DFT results

- MoO2Cl2* → MoO2Cl* + Cl* on O-precovered, Si-terminated tetragonal MoSi2(112) (7.3 O/nm²), 1.24 nm² of surface per periodic cell: rev-vdW-DF2 (remark: this method missed its lab check on clean surfaces' barriers; the layer has a lower arrangement that the search missed; the surface itself rearranges; may include a further rebuilding of the surface; the clean surface's value is doubtful) difference in gas-referenced transition-state energy between the covered and clean surfaces (covered − clean) -0.38 eV
- aluminum nitride (AlN), Ge substituting for Al next to a vacant Al site (Ge_Al–Va_Al), charge -2, atom: N with 1 Ge at 1.79 Å and 2 Al at 1.82 Å, 1.8 Å from the defect: r²SCAN N Bader charge q (ground state) -2.02 e, change in N Bader charge relative to the perfect crystal 0.39 e
- *AlH(CH3)2 → *Al(CH3)2 + *H on the Al/Co-terminated CoAl(110) facet: harmonic transition-state theory on rev-vdW-DF2 (remark: this method missed its lab check on barriers; it probably has a faster way to split) lg(k_fwd/s⁻¹) at 200 °C 13.0, lg(k_fwd/s⁻¹) at 300 °C 13.1, lg(k_fwd/s⁻¹) at 400 °C 13.1, lg(k_rev/s⁻¹) at 300 °C, site-normalised, unit coverages 12.4, reactive sticking coefficient at 300 °C (log10) 0.0
- scandium trialuminide (Al3Sc) (space group Pm-3m), Mg substituting for Sc (Mg_Sc): PBEsol + defect scattering theory (remark: not checked against measurements) residual resistivity increase per at.% of defects, dilute limit 7.82 μΩ cm per at.%
- 4H-silicon carbide, Ta in an interstitial position (Ta_i): HSE06 (remark: a lower state may be missing; this method missed its lab check on levels) emission bandwidth at room temperature for hole capture by a center of charge +1 0.41 eV
- loss of one H atom from adsorbed CH3N to the surface, forming CH2N* and H*, on Si-terminated WSi2(112) in the tetragonal phase: r²SCAN+rVV10//rev-vdW-DF2 (remark: the same calculation in rev-vdW-DF2 missed its lab check; the surface itself rearranges) forward barrier E_a,fwd, referenced to the adsorbed reactant 1.43 eV
- Pt-Al compound PtAl (space group P213), O in an interstitial position (O_i): LAK + defect scattering theory (remark: not checked against measurements; only the initial slope, as a whole at.% may add far less; spin-orbit coupling would change it) residual resistivity increase per at.% of defects, dilute limit 77.4 μΩ cm per at.%
- clean (110) facet of W, reaction SiH3(NSi2H6) → SiH2(NSi2H6)* + H*, cell footprint 1.13 nm²: r²SCAN+rVV10 (remark: this method missed its lab check on barriers) activation energy from the adsorbed state 0.00 eV, TS energy relative to separated reactants -6.92 eV